Calculated properties

PET-OMat-S (machine-learned potential) predicts that a two-dimensional crystal of Mo3Te5Se (remark: doubtful: the cell and its end members may not have kept one structure) has an energy of mixing from MoTe2 and MoSe2 as such sheets of 7.947 meV/atom. DFT (PBE) gives the (100) surface of Y2ScInN4 (I-4m2) (4.8 Å film) a surface energy of 0.80 J/m2.